Calculated properties

Au3Mn (Cmmm, #65); TPSS (remark: not the ground state); density of states within about 0.2 eV of the Fermi level: 0.419 states/eV per atom; mean Fermi velocity: 6.166 10⁵ m/s; spin polarisation near the Fermi level: -28.32 %; largest spin moment on one atom: 4.000 μB
ClNa (P63/mmc, #194); DFT-HSE06; calculated band gap: 6.05 eV; vs experimental value: ClNa (Fm-3m): band gap = 9.0 eV
S6SiW6Zn (P-6, #174); PET-OMAD-S (machine-learned potential); energy of formation: -0.23 eV/atom
MoO6Sr2Zn (I4/m, #87); DFT-r2SCAN; energy of formation: -2.63 eV/atom
MnPS3 (C2/m, #12); r2SCAN0; net moment: 0.00 μB/atom
Co6MoW (P-6m2, #187), at 15 GPa; DFT-r2SCAN (remark: doubtful); volume: 10.7 Å³/atom
CaHf2O6Sr (P4/mmm, #123); DFT-PBE; calculated smallest direct gap: 3.900 eV
CdCl4Hg (P-4m2, #115); PBE+D3(BJ) (remark: without LO-TO splitting); top optical phonon: 261 cm-1
rock salt AgCl, (001) in-plane biaxial strain of +0.5%; GFN1-xTB (tight binding); mean electron mass: 0.75 m_e; vs experimental value: unstrained AgCl (Fm-3m): electron mass = 0.43 m_e (polaron)
MoN2Nb (Pmm2, #25); DFT-PBEsol; energy of formation: -0.98 eV/atom
CoFe2O4 (Fd-3m, #227), (001) in-plane biaxial strain of +0.5%; DFT-PBEsol; volume: 9.2 Å³/atom
O3PbSn (R32, #155); DFT-PBE (remark: doubtful: it includes the strain energy of another functional's geometry); energy of formation: -1.24 eV/atom